Computed values

crystal & space group & functional & result \\
\hline
Cs3PdS2 & #167 & r²SCAN+rVV10 & nearest neighbours (Pd–S) 2.26 Å; nearest neighbours (Cs–S) 3.47 Å \\
Y4PtPTe2 & #10 & r²SCAN+rVV10 & formation energy -1.58 eV/atom \\
CaCoTeO6 & #5 & r²SCAN+U & volume 12.2 Å³/atom \\
MoFeRhPt & #119 & r2SCAN & colour CIELAB (L*) 83; colour CIELAB (a*) 0.00; colour CIELAB (b*) 0.00; colour CIELAB (C*) 1 \\
LaZn2GaGe & #44 & r2SCAN & colour CIELAB (L*) 79; colour CIELAB (a*) 2; colour CIELAB (b*) -3; colour CIELAB (C*) 4 \\
ScMnPdPt & #216 & r2SCAN & mean Bader charge (Sc) 1.67 e; mean Bader charge (Mn) 0.83 e; mean Bader charge (Pd) -0.91 e; mean Bader charge (Pt) -1.59 e \\
FePtGaO6 & P-31c & r²SCAN+U & electron density of states mass 8.8 m_e; effective density of conduction states at 300 K 6.5e+20 per cm³; distance to the next conduction band of its spin 0.00 eV; hole mass 2.0 m_e; hole density of states mass 6.3 m_e; effective density of valence states at 300 K 4e+20 per cm³ \\
C7H7Cl2N & #14 & r²SCAN+rVV10 & field gradient Vzz (N) -9.43 ×10²¹ V/m²; field gradient's asymmetry (N) 0.28; quadrupole coupling size (N) 4.66 MHz; highest NQR line (N) 3.82 MHz \\